NiCu₂Cl₆ (C2/m) / r²SCAN+U / calculated minimum direct energy gap: 0.89 eV
B6As (Pmna) / r²SCAN / modulus of rigidity (G): 140 GPa / Young's modulus of elasticity: 325 GPa
Cr4Pd (I4/mmm), double counting: fixed, bands: pbesol, kelvin: 600 / PBEsol+DMFT at 600 K with a fixed double counting / proportion of states on the magnetic ions at the poorer edge of the DMFT band gap, defined as 0 if the gap is absent or set by a broad band: 0.00 %
Fe₂ThGeC (Cmcm) / GGA-PBEsol / ΔHf: -0.5 eV per atom
AlFe₂B₂ (P4/mbm) / r²SCAN / energy by which the lowest altermagnetic ordering is favored over its best non-AM competitor: -218.2 meV per magnetic atom
BiSbS3 (Pnma), no spin / r²SCAN+rVV10 / ΔHf: -0.4 eV per atom
Tc₃Re(111) slab (Pm3̄n) / GGA-PBEsol / WF: 4.4 eV
MnAl12 (Im-3), (310) surface / r²SCAN / WF: 4.2 eV
Co2ZrSi (Fm-3m) / r²SCAN / modulus of rigidity (G): 83 GPa / Young's modulus of elasticity: 218 GPa
FeMn₂B₄ (Pmmm) / r²SCAN / V/N: 8 Å^3/atom
GeBr₂ (germanium(II) bromide) (Fd3̄m), (100) surface plane / r²SCAN / ionization energy: 6.5 eV
TiSnO4 (Pmc21) / r²SCAN / V/N: 12 Å^3/atom
Rb2AgFeCl6 (I4/m), transition: Néel / HSE06 fit to orders / mean-field Néel temperature T_N from HSE06 energy mapping: 65 K / Curie-Weiss temperature from HSE06 energy mapping: -189 K / spin-wave bandwidth (HSE06, total-energy mapping): 13 meV / HSE06 magnon velocity vm by the energy-mapping method: 10.0 km s⁻¹
Ga₃YN₄ (P3m1) / r²SCAN / ΔHf: -0.8 eV per atom
Al₂Ru₃MnZr₆O₂ (Imm2) / r²SCAN / V/N: 16 Å^3/atom
Pa2Ti2Sn4O13 (P1) / HSE / calculated Eg: 2.4 eV
Zn2InAsN4 (I-42m) / r²SCAN / modulus of rigidity (G): 81 GPa / Young's modulus of elasticity: 209 GPa
GaTiSbO6 (P42nm) / r²SCAN+rVV10 / V/N: 11 Å^3/atom
BaSrTi2O6 (P4/mmm) / B3LYP / calculated Eg: 3.5 eV [measured: Ba0.5Sr0.5TiO3 (alloy, Pm-3m): optical gap 3.05 eV (film, spin-coated at 5500 rpm on Si(100), annealed 850 C, reflectance Tauc plot)]
AlCo₅ (Cmmm) / r²SCAN / maximum local moment m_max: 2.12 Bohr magnetons / saturation magnetization: 1.54 T / abs((N_↑ − N_↓)/(N_↑ + N_↓)) at EF: 64 % / lowest energy among non-FM spin configurations, referenced to FM: 107 meV per magnetic atom
AlLiBPN₄ (I4̄) / r²SCAN / modulus of rigidity (G): 158 GPa / Young's modulus of elasticity: 387 GPa
CrY₆Ge (C2/m) / r²SCAN / V/N: 29 Å^3/atom
Co4Ni7PtH (P4/mmm) / r²SCAN / B0: 221 GPa
VCrCu₂O₄ (P2/m) / r²SCAN / maximum local moment m_max: 2.39 Bohr magnetons / saturation magnetization: 0.00 T / lowest energy among non-FM spin configurations, referenced to FM: -24 meV per magnetic atom
Ni₇B (R3̄) / r²SCAN / ρ_calc: 8.67 g/cm³ / energy relative to competing phases: 136 meV atom⁻¹ / atomisation energy per atom: 4.83 eV per atom / density of states at the Fermi energy: 1.17 per eV per atom
IrRuTiO₆ (P4₂nm) / r²SCAN+U / maximum local moment m_max: 0.89 Bohr magnetons / saturation magnetization: 0.12 T / abs((N_↑ − N_↓)/(N_↑ + N_↓)) at EF: 26 % / lowest energy among non-FM spin configurations, referenced to FM: 54.1 meV per magnetic atom
WLaSr₃N₅ (P2₁/c) / r²SCAN / ρ_calc: 5.99 g/cm³ / atomisation energy per atom: 5.32 eV per atom
BaO (baria) (P4₂/mnm) / r²SCAN / ΔHf: -2.7 eV per atom [measured: BaO (cubic, Fm-3m): formation enthalpy -548.1 kJ/mol, or -2.84 eV/atom (298 K)]
Cr₃LiN₄ (P6₃/mmc) / r²SCAN / maximum local moment m_max: 0.74 Bohr magnetons / saturation magnetization: 0.00 T / abs((N_↑ − N_↓)/(N_↑ + N_↓)) at EF: 0.00 % / lowest energy among non-FM spin configurations, referenced to FM: -11 meV per magnetic atom
Pd2HfO6 (Pbcn) / r²SCAN / V/N: 11 Å^3/atom
NbAgF₆ (Fm3̄m) / r²SCAN / ΔHf: -2.8 eV per atom
Cs4CI3 (R-3m) / r²SCAN / V/N: 49 Å^3/atom